Calculated properties

Within GGA-PBEsol, rhombohedral V2NbTaPbO11 (R3m, No. 160) (remark: doubtful: the cell and its end members may not have kept one structure) is found to have an energy relative to the composition-weighted average of PbTa2V2O11 and PbNb2V2O11 in their R-3m forms of -0.905 meV per atom.